Simulation summary

compound  space group  system  method  result
BaIrP  Cmce  (0 0 1) surface, thickness t = 7.7 Å  r²SCAN+SOC  ionization energy 3.92 eV
Zr5Ge3  P63/mcm  Sn substituting for Zr (8-fold site), 1 in 20  HSE  density of states within about 0.4 eV of the Fermi level 0.390 states/eV per atom